Computed values

With r2SCAN, we obtain for Ti6PdGe in Pm-3, no. 200 a shear modulus μ of 62 GPa and an elastic modulus of 162 GPa.

Calculations on Gd3GaO6 in Cmc21 with r2SCAN yield a shear modulus μ of 62 GPa and an elastic modulus of 163 GPa.

Calculations on Sc2VTe4 in Cm with r2SCAN yield a shear modulus μ of 30 GPa and an elastic modulus of 74 GPa.

With r2SCAN+rVV10, we obtain for Pd3S8 in R-3, no. 148 a shear modulus μ of 23 GPa and an elastic modulus of 64 GPa.